compound & space group & case & method & remark & energy relative to the C2/m ordering with 53% unlike pairs [meV/atom] \\
\hline
ordered TiS$_{0.8}$Se$_{1.2}$ & Cm, No. 8 & Cm ordered phase, 50% dissimilar pairs & rSCAN & doubtful: it includes the strain energy of another functional's geometry & 0.412 \\